First-principles data

| Formula | Space group | Theory | Remark | Calculated band gap [eV] | experiment |
|---|---|---|---|---|---|
| MgO | I4/m | DD-RSH-CAM | - | 7.3 | MgO (Fm-3m): band gap = 7.7 eV (approximate) |
| PtCa4 | Pm-3m | HISS | - | 0.0 | - |
| AlGaPSb | Pmm2 | HSE06 | - | 1.0 | - |
| Hg4Pb2Se3S3 | P1 | HSE06 | doubtful: it relaxed to a cell whose proportions differ from the given one's by over 8% | 2.0 | - |